Computed values

compound & system & functional & remark & result \\
\hline
the reaction SiH3N(CH3)2* → SiH2N(CH3)2* + H* on Co/Si-terminated CoSi(100) precovered with 0.6 iPr-dad per nm² & 1.56 nm² cell, iPr-dad: 1,4-diisopropyl-1,4-diazabutadiene & harmonic transition-state theory on rev-vdW-DF2 & this method missed its lab check on clean surfaces' barriers; it may split as it lands; may be too fast, as any rise to the separated fragments isn't counted & log10 k$_f$(200 °C) in s⁻¹ 12.8; log10 k$_f$(300 °C) in s⁻¹ 12.9; log10 k$_f$(400 °C) in s⁻¹ 13.0 \\
reaction NiCp(NO)* → Ni(cyclo[CCHCHCHCH])(NO)* + H* on Al-terminated Ni2Al3(10-11) & - & harmonic transition-state theory on r²SCAN+rVV10//rev-vdW-DF2 & the same calculation in rev-vdW-DF2 missed its lab check on barriers; it probably has a faster way to split; only an estimate, as no saddle converged; further bonds break past the saddle & log10 k$_f$(200 °C) in s⁻¹ 10.5; log10 k$_f$(300 °C) in s⁻¹ 11.0; log10 k$_f$(400 °C) in s⁻¹ 11.4; lg(k$_{rev}$/s⁻¹) at 300 °C, site-normalised, unit coverages 9.8; log10 of the reaction probability per incident gas molecule at 300 °C 0.0 \\
reaction of adsorbed Mo(acac)2 with adsorbed O to Mo(acac)* + CH$_3$C(O)$_2$CHC(CH$_3$)O* on Mo(111) & acac: acetylacetonate & harmonic transition-state theory on optB88-vdW//rev-vdW-DF2 & the same calculation in rev-vdW-DF2 missed its lab check on barriers & log10 of the forward rate constant in s⁻¹ at 200 °C, per site at unit coverages -2.3; log10 of the forward rate constant in s⁻¹ at 300 °C, per site at unit coverages 0.4; log10 of the forward rate constant in s⁻¹ at 400 °C, per site at unit coverages 2.2; lg(k$_{rev}$/s⁻¹) at 300 °C, site-normalised, unit coverages 6.2 \\
CH$_3$* → CH$_2$* + H* over Al/Sc-terminated Al$_3$Sc(111) already carrying 8.6 CH$_3$/nm² & 1.16 nm² cell & harmonic transition-state theory on r²SCAN+rVV10//rev-vdW-DF2 & the same calculation in rev-vdW-DF2 missed its lab check on clean surfaces' barriers & log10 k$_f$(200 °C) in s⁻¹ 1.6; log10 k$_f$(300 °C) in s⁻¹ 3.6; log10 k$_f$(400 °C) in s⁻¹ 5.1; lg(k$_{rev}$/s⁻¹) at 300 °C, site-normalised, unit coverages 2.8 \\
the reaction Hf(CH3)(NH2)Cp2* + H* → Hf(NH2)Cp2* + CH4* on Hf/N-terminated HfN(100) & - & harmonic transition-state theory on r²SCAN+rVV10//rev-vdW-DF2 & the same calculation in rev-vdW-DF2 missed its lab check on barriers & log10 of the forward rate constant in s⁻¹ at 200 °C, per site at unit coverages -10.0; log10 of the forward rate constant in s⁻¹ at 300 °C, per site at unit coverages -5.9; log10 of the forward rate constant in s⁻¹ at 400 °C, per site at unit coverages -3.0; lg(k$_{rev}$/s⁻¹) at 300 °C, site-normalised, unit coverages -6.9 \\
reaction CH3* → CH2* + H* on Si-terminated Mo3Si(110) precovered with 7.4 CH3 per nm² & 1.35 nm² cell & harmonic transition-state theory on optB88-vdW//rev-vdW-DF2 & the same calculation in rev-vdW-DF2 missed its lab check on clean surfaces' barriers; the layer has a lower arrangement that the search missed; the barrier may be too high, as the path starts above the reactants' lowest state & log10 k$_f$(200 °C) in s⁻¹ 2.2; log10 k$_f$(300 °C) in s⁻¹ 4.1; log10 k$_f$(400 °C) in s⁻¹ 5.4 \\
reaction NiCp(NO)* → Ni(Cp)* + NO* on Ni-terminated δ-Ni2Si(100) (axes b < a < c) precovered with 3.8 Cl per nm² & 1.05 nm² cell & harmonic transition-state theory on RPBE//rev-vdW-DF2 & the layer rearranges into a higher form than its reference, and a lower one may exist; an adsorbate's ring lies on the surface, and has nearly left its metal; may be too fast, as any rise to the separated fragments isn't counted & log10 k$_f$(200 °C) in s⁻¹ 9.1; log10 k$_f$(300 °C) in s⁻¹ 9.9; log10 k$_f$(400 °C) in s⁻¹ 10.4 \\
the reaction RhCl2* → RhCl* + Cl* on Rh(211) precovered with 3.7 P per nm² & 1.07 nm² cell & harmonic transition-state theory on RPBE//rev-vdW-DF2 & - & log10 k$_f$(200 °C) in s⁻¹ 12.0; log10 k$_f$(300 °C) in s⁻¹ 12.1; log10 k$_f$(400 °C) in s⁻¹ 12.1; lg(k$_{rev}$/s⁻¹) at 300 °C, site-normalised, unit coverages 7.0 \\
the reaction IrCp(CO)2* → IrCp(CO)* + CO* on Ir(111) precovered with 7.4 O per nm² & 1.61 nm² cell & harmonic transition-state theory on r²SCAN+rVV10//rev-vdW-DF2 & the same calculation in rev-vdW-DF2 missed its lab check on clean surfaces' barriers; may be too fast, as any rise to the separated fragments isn't counted & log10 k$_f$(200 °C) in s⁻¹ 11.9; log10 k$_f$(300 °C) in s⁻¹ 12.0; log10 k$_f$(400 °C) in s⁻¹ 12.0; log₁₀ of the reaction probability per gas-surface collision at 300 °C, without blocking by the layer 0.0 \\
reaction Co(Me-amd)2* → Co(CH3NC(CH2)NCH3)(Me-amd)* + H* on Si-terminated CoSi2(111) precovered with 16.1 Si per nm² & 1.49 nm² cell, Me-amd: N,N'-dimethylacetamidinate & harmonic transition-state theory on optB88-vdW//rev-vdW-DF2 & the same calculation in rev-vdW-DF2 missed its lab check on clean surfaces' barriers; may be too fast, as any rise to the separated fragments isn't counted & log10 k$_f$(200 °C) in s⁻¹ -1.4; log10 k$_f$(300 °C) in s⁻¹ 1.0; log10 k$_f$(400 °C) in s⁻¹ 2.6; log10 of the reaction probability per incident gas molecule at 300 °C 0.0 \\
the reaction HCOOH* → CHOH* + O* on Ru(0001) precovered with 4.9 C2H5 per nm² & 1.02 nm² cell & harmonic transition-state theory on rev-vdW-DF2 & this method missed its lab check on clean surfaces' barriers; the layer has a lower arrangement that the search missed; the barrier may be too high, as the path starts above the reactants' lowest state; the search may have missed a lower arrangement of the layer & log10 k$_f$(200 °C) in s⁻¹ 0.0; log10 k$_f$(300 °C) in s⁻¹ 2.1; log10 k$_f$(400 °C) in s⁻¹ 3.6; log₁₀ of the reaction probability per gas-surface collision at 300 °C, without blocking by the layer -8.8 \\
the reaction CH3CH2CH2CH* → CH3CH2CH2C* + H* on Al/Ru-terminated RuAl(110) & - & harmonic transition-state theory on optB88-vdW//rev-vdW-DF2 & the same calculation in rev-vdW-DF2 missed its lab check on barriers; no saddle was found on the path & log10 k$_f$(200 °C) in s⁻¹ 11.9; log10 k$_f$(300 °C) in s⁻¹ 12.2; log10 k$_f$(400 °C) in s⁻¹ 12.5; lg(k$_{rev}$/s⁻¹) at 300 °C, site-normalised, unit coverages 4.4 \\
the reaction CO2* → CO* + O* on Si-terminated HfSi(210) (axes b < c < a) & - & harmonic transition-state theory on r²SCAN+rVV10//rev-vdW-DF2 & the same calculation in rev-vdW-DF2 missed its lab check on barriers & log10 k$_f$(200 °C) in s⁻¹ 2.4; log10 k$_f$(300 °C) in s⁻¹ 4.4; log10 k$_f$(400 °C) in s⁻¹ 5.8; lg(k$_{rev}$/s⁻¹) at 300 °C, site-normalised, unit coverages -5.5; log10 of the reaction probability per incident gas molecule at 300 °C 0.0 \\
reaction Al(CH$_3$)$_2$Cl* → Al(CH$_3$)$_2$* + Cl* on Al-terminated Al$_3$Ta(110) precovered with 3.6 N(CH$_3$)$_2$ per nm² & 1.4 nm² cell & harmonic transition-state theory on r²SCAN+rVV10//rev-vdW-DF2 & the same calculation in rev-vdW-DF2 missed its lab check on clean surfaces' barriers; the layer rearranges into a higher form than its reference, and a lower one may exist; may be too fast, as any rise to the separated fragments isn't counted & log10 k$_f$(200 °C) in s⁻¹ 6.4; log10 k$_f$(300 °C) in s⁻¹ 7.7; log10 k$_f$(400 °C) in s⁻¹ 8.6; log₁₀ of the reaction probability per gas-surface collision at 300 °C, without blocking by the layer -4.0 \\
reaction Ti(CH3)Cl3* → TiCl3* + CH3* on Si-terminated C54-TiSi2(111) precovered with 8.8 CH3 per nm² & 1.36 nm² cell & harmonic transition-state theory on RPBE//rev-vdW-DF2 & the surface itself rearranges; an adsorbed state may be short-lived; it may split as it lands; the layer rearranges into a higher form than its reference, and a lower one may exist; may include a further rebuilding of the surface; only an estimate, as no saddle converged; may be too fast, as any rise to the separated fragments isn't counted; the reactant is unbound in this method, so this means little & log10 k$_f$(200 °C) in s⁻¹ -26.0; log10 k$_f$(300 °C) in s⁻¹ -19.5; log10 k$_f$(400 °C) in s⁻¹ -15.0 \\
reaction Ta(HN(CH3)2)(N(CH3)2)2(NH)* → Ta(N(CH3)2)2(NH)* + HN(CH3)2* on N-terminated ε-TaN(10-11) & - & harmonic transition-state theory on optB88-vdW//rev-vdW-DF2 & the same calculation in rev-vdW-DF2 missed its lab check on barriers & log10 k$_f$(200 °C) in s⁻¹ 11.0; log10 k$_f$(300 °C) in s⁻¹ 11.6; log10 k$_f$(400 °C) in s⁻¹ 12.1; lg(k$_{rev}$/s⁻¹) at 300 °C, site-normalised, unit coverages 0.3 \\